- Ir₂Zn₂B(001) slab [Cmcm], top layer Zn, then IrZnB: DFT-r2SCAN electron work function 4.6 eV
- Cu₂HgSnTeS₃(20-1) slab [Cm], top layer Sn, then HgS₂: DFT-r2SCAN electron work function 5.0 eV
- Y₂MnCoSi₂C(20-1) slab [Cm], top layer Si, then Co: DFT-r2SCAN electron work function 4.7 eV
- YRhGe(001) slab [Pnma], top layer Y, then Ge: DFT-r2SCAN electron work function 2.7 eV